hydroxylated wurtzite ZnO(0001), with 5.6 bridging OH per nm², ordered monolayer of the aminosilane C10H17NSi (O-H* + R-SiMe2(NMe2) → O-SiMe2R* + HNMe2, R = phenyl), 2.22 molecules per nm², 2 per cell by BEEF-vdW on rev-vdW-DF2 geometries (remark: this kind of calculation missed its lab check; the polar slab has an unscreened field; such changes were mostly too negative) → Φ_coated − Φ_uncoated (step in E_vac at zero band bending) 0.70 eV
(111) surface of SrF2, reaction Sr* + 2 F* + CF3COOH(g) → Sr vacancy + SrF(CF3COO)(g) + HF(g) at a top Sr atom (originally bonded to 7 F), 1.29 nm² slab cell by HSE06-D3(BJ)//r2SCAN+rVV10 (remark: r2SCAN+rVV10 missed its lab check on which materials etch) → total reaction energy per atom removed 6.05 eV
2H-AlN, O_N–Ge_Al complex, charge +1, spin 1/2, about Cs symmetry, nucleus: Al with 1 O at 1.83 Å and 3 N at 1.86 to 1.89 Å, 3.29 Å from the atom with the most spin, mean of 2 alike by HSE06 (remark: this charge is never the stable one) → ²⁷Al C_Q 7.59 MHz, quadrupole asymmetry parameter 0.68, spin density integrated over the atom's Voronoi cell 0.005 electrons, integrated s spin density inside the atomic PAW sphere -0.001 electrons, d-orbital spin population in the atom's PAW sphere -0.001 electrons
N-doped HfS2 (P3̅m1), 1.04% N_S, 3.1×10²⁰ cm⁻³, periodically doped bulk layered solid, neutral dopants, cell held at the pristine r2SCAN+rVV10 size and shape, no spin-orbit interaction by TASK on r2SCAN+rVV10 geometries (remark: the same calculation in HSE06 missed its lab check) → hole optical mass from rigid-band filling of the pure host to the same carrier concentration 0.900 m0, ħω_p (unscreened, undoped host in the RBA, equal hole density) 0.690 eV
a single Bi adatom at a close-packed step of V(110) by r2SCAN+rVV10 (remark: this method missed its lab check on barriers; the search for paths was incomplete; the adatom is metastable, as it's lower once it enters or rearranges the surface) → E_a for hopping on the upper terrace 0.251 eV, diffusion barrier for hopping along the lower step edge 0.382 eV, step-descent barrier by hopping, from the upper step edge 1.072 eV, Ehrlich–Schwöbel barrier via hopping (saddle-point energy at the step minus that on the terrace) 0.997 eV, step-down diffusion barrier via atomic exchange, relative to the upper-edge site 0.256 eV, saddle-point energy for step descent by exchange relative to the terrace-diffusion saddle point 0.181 eV
ClF3 adsorbed on the bare (111) facet of Pt, adsorbed without dissociation, 0.94/nm² by r2SCAN+rVV10 (remark: at best metastable, as a reacted form is lower in r2SCAN+rVV10) → shortest interfacial Cl-Pt bond, adsorbate Cl to substrate Pt 2.97 Å, largest adsorption-induced change in Cl-F bond length 0.025 Å
one Pb adatom on TiN(111) fully covered with NH at the bulk-continuation N sites by RPBE (remark: the same calculation in r2SCAN+rVV10 missed its lab check on metal adatoms; an idealized termination) → ΔE_ads from the free atom (negative = exothermic) -1.029 eV
InGaZnO4 (amorphous), Zn atom (neighbours O at 1.96, 1.99, 2.12 and 2.43 Å; H at 1.62 Å; nearest metal Ga at 2.78 Å; 1.62 Å from the defect) at an O vacancy with one H 2.1 Å away (charge -1; as H on metal; the missing O was bonded to 1 Ga and 2 Zn; the metals nearest to the vacant site are Zn at 1.4 Å, Ga at 1.6 Å, Zn at 2.8 Å, Zn at 3.4 Å and Zn at 3.6 Å) by HSE06 on r2SCAN geometries (remark: such values missed their lab check; a learned potential made the glass; metals trap two of the electrons, and in HSE06 such forms are almost never as stable as charge +1) → zinc-67 quadrupolar coupling C_Q 20.2 MHz, η (EFG) 0.75
baddeleyite (ZrO2), Vac_O–Ta_Zr complex, charge +1, on the O site with 4 Zr at 2.15 to 2.27 Å, atom: Ta with 6 O at 1.94 to 2.24 Å, part of the defect by r2SCAN ΔSCF (remark: such values missed their lab check, which had only other elements; the frozen core may make Ta's shifts 10 to 20% too large) → Ta 4f core-level binding energy shift relative to substitutional Ta on the Zr site in charge state +1 -1.08 eV, initial-state term of ΔE_B(Ta 4f) (reference: Ta on the Zr site, defect charge +1) -0.64 eV, Ta 4f XPS shift due to final-state effects (referenced to tantalum substituting for zirconium in the +1 charge state) -0.44 eV
gaseous LaH(iPr)2⁻, doublet, rearranged, anion of: hydridodiisopropyllanthanum by ωB97X-D3(BJ) → Hirshfeld charge on La 0.09 e, Hirshfeld spin population ρ_spin(La) 0.86
hydroxylated α-Al2O3(0001), with 15.3 bridging OH per nm², surface O atom (bonded to H and 2 Al, and to Mg of the adsorbate; donating 2 H bonds to O; level with the adsorbate-free surface's top heavy atom; one of 3 alike) beside intact adsorbed MgCp2, coverage 0.73 per nm² by r2SCAN ΔSCF on r2SCAN+rVV10 geometries (remark: its lab check passed, but had no case like this; partly dissociated, with a bond stretched by over 18%) → E_B(O 1s) (adsorbate-free surface E_vac = 0, calibrated to one experimental line) 535.83 eV, O 1s binding energy shift relative to the substrate peak 1.59 eV, O 1s XPS shift due to initial-state effects, measured from the substrate's own peak 0.98 eV, final-state component of the O 1s CLS (referenced to the substrate line) 0.61 eV
wurtzite GaN (space group P6_3mc), Si_Ga–Li_Ga complex, charge +1, spin 1, about C1 symmetry, nucleus: Si with 4 N at 1.73 to 1.80 Å, part of the defect, 3.87 Å from the atom with the most spin by DD-PBE0 on HSE06 geometries → spin density integrated over the atom's Voronoi cell -0.001 electrons
(2×1)-reconstructed Si(100) surface with each dimer atom capped by a single H, band of the skeletal bend at CH bonded to two C and Hf (mixed with the bend of CH bonded to two C and Hf; the highest in wavenumber of 3 such; 2 modes per cell) at the reacting site after the step Si-H* + Hf(MeCp)2Me(OMe) → Si-Hf(MeCp)2(OMe)* + CH4, 1.2 nm² per periodic cell by PBEsol (remark: not checked against measurements; the product may have lower forms; rough, from few k-points) → I_IR per cell (in-plane, x + y) 16 km/mol
β-Si3N4(0001) surface terminated with 6.0 NH2 and 6.0 NH per nm², band of the antisymmetric deformation of CH3 bonded to N (mixed with the antisymmetric deformation of CH3 bonded to C; scissor of CH2 bonded to C and N; 5 modes per cell) at the reacting site before the step N-Hf(NH2)(NEtMe)2* + NH3 → N-Hf(NH2)2(NEtMe)* + HNEtMe (earlier: Hf(NEtMe)4 binds at N-H and loses NEtMe as HNEtMe, then NH3 replaces the grafted group's NEtMe with NH2, releasing HNEtMe), 1.5 nm² per periodic cell by r2SCAN+rVV10 → share of the assigned vibration in the band 59 %
fluorinated (-111) face of monoclinic-phase HfO2 carrying 18.3 fluorine atoms per square nanometer, N atom (bonded to N and C, and to Hf of the surface) of intact adsorbed benzotriazole, adsorbed at an areal density of 0.76/nm² by r2SCAN on r2SCAN+rVV10 geometries (remark: the surface is metastable, as it has a lower form; a bond of the surface opens) → Bader effective charge of nitrogen in the ground state -0.73 e, Bader charge on N in the core-hole state, including the charge of the hole -0.82 e, number of electrons gained by the adsorbate on core-hole formation from Bader analysis, which overestimates the charge transfer 0.18
Pt(PF3) adsorbed on Si-terminated PtSi(011) (axes b < a < c) with 12.7 Pt per nm² adsorbed beforehand, slab cell with a surface area of 1.58 nm² by rev-vdW-DF2 (remark: the surface itself rearranges; the layer rearranges into a lower form than its reference; an adsorbed state may be short-lived; the layer is metastable) → adsorbate net charge from Bader charge analysis -0.16 e, change in work function due to adsorption 0.05 eV, highest harmonic vibrational frequency of the adsorbate 851 1/cm
two-atom system of uncharged Lu and Ta in free space, best candidate found for the electronic ground state by scalar-relativistic r2SCAN → energy of the highest occupied orbital at an internuclear distance of 0.4 Å -3.31 eV, energy of the highest occupied orbital at an internuclear distance of 0.45 Å -2.76 eV, energy of the highest occupied orbital at an internuclear distance of 0.5 Å -5.01 eV, energy of the highest occupied orbital at an internuclear distance of 0.6 Å -5.20 eV, energy of the highest occupied orbital at an internuclear distance of 0.7 Å -5.92 eV, energy of the highest occupied orbital at an internuclear distance of 0.8 Å -4.89 eV
Cl loss from AlCl3* to give AlCl2* and Cl* on the Al-terminated (110) facet of Al3Ta already carrying 5.7 I adatoms per nm², slab cell with a surface area of 1.4 nm² by rev-vdW-DF2 → TS Al···Cl distance (bond cleavage) 2.95 Å, imaginary frequency of the transition state (magnitude, rigid slab) 56 1/cm, net Bader charge on the adsorbate in the activated complex -0.19 e, ΔZPE‡ (forward) -0.01 eV
non-crystalline In-Zn oxide of metal composition In:Zn = 1:3, O atom (bonded to 1 In and 3 Zn; 2.81 Å from the defect) at interstitial H (charge -1; as a hydroxyl; nearest metals In at 2.6 Å, Zn at 2.7 Å, In at 2.7 Å, Zn at 2.9 Å and Zn at 2.9 Å) by r2SCAN (remark: such values missed their lab check; a learned potential made the glass; it may ionize in a larger cell; metals trap two of the electrons, and in HSE06 such forms are almost never as stable as charge +1; includes a lasting rearrangement of the glass; the sign means little, as η is near 1) → ¹⁷O QCC (C_Q) 2.89 MHz, η (EFG) 0.99
ZnO in the P63mc structure containing 5.9×10²⁰ bromine impurities per cubic centimeter on 1.39% of the oxygen lattice positions, neutral dopants in a periodic supercell, undoped r2SCAN lattice parameters by r2SCAN (remark: not checked against measurements) → mean lattice strain Δa/a on cell relaxation 0.370 %, stress-free strain along c 0.448 %, in-plane lattice strain (⊥ c) on relaxing the cell 0.330 %, doping-induced linear strain coefficient β (ε = βN) 6.29 Å³, theoretical energy gap change attributable purely to doping-induced lattice strain -0.018 eV
cubic TiC (space group Fm-3m), vacancy-mediated Sb diffusion, substitutional on the C site, paired with V_C by PBEsol on r2SCAN geometries (remark: not checked against measurements) → E_b(solute–vacancy), with E_b > 0 for attraction 0.17 eV
tetragonal SrTiO3 (space group I4/mcm), point defect Cr_Ti, charge -1, spin 3/2, about C1 symmetry, nucleus: Ti with 6 O at 1.91 to 2.02 Å, 3.88 Å from the atom with the most spin, mean of 3 alike by DD-PBE0 on HSE06 geometries (remark: hardly checked against measurements for such a metal; some of the distortion may be the host's own; its structure isn't quite that of the measured centre) → isotropic hyperfine parameter a for ⁴⁷Ti 0.90 MHz, dipolar hyperfine constant T for ⁴⁷Ti (A∥ = a_iso + 2T) -0.03 MHz
β-Ga2O3, Vac_Ga–Ca_Ga complex, charge -1, spin 1/2, on the Ga site with 4 O at a mean 1.84 Å and the Ga site with 6 O at a mean 2.00 Å, about C1 symmetry, nucleus: O with 1 O at 1.30 Å, 1 Ga at 2.18 Å and 1 Ca at 2.37 Å, with the most spin by HSE06 → isotropic ¹⁷O hyperfine constant A_iso -47.3 MHz, electron–nuclear dipolar coupling constant T for ¹⁷O (A∥ = A_iso + 2T) -85.8 MHz, spin density integrated over the atom's Voronoi cell 0.493 electrons, integrated s spin density inside the atomic PAW sphere 0.009 electrons, p-orbital spin population in the atom's PAW sphere 0.404 electrons
orthorhombic TaIr (space group Pmma), single-crystalline, (010) top surface, I ∥ [001], specularity parameter p = 0 at all surfaces by PBEsol + a Boltzmann size-effect model (remark: not checked against measurements; its bulk resistivity comes from a calculation that missed its lab check; the lattice has imaginary phonons at 295 K in one or more functionals) → resistivity of a 5 nm wide square wire at 295 K 39.1 μΩ·cm, resistivity of a 10 nm wide square wire at 295 K 32.3 μΩ·cm, resistivity of a 20 nm wide square wire at 295 K 29.0 μΩ·cm